Calculations on RuRh36Sn23 [R3] with DFT-r2SCAN yield a volume of 17.7 Å³/atom.
Calculations on the (111) surface of TcSi [P213] with DFT-r2SCAN yield a surface energy of 2.47 J/m2.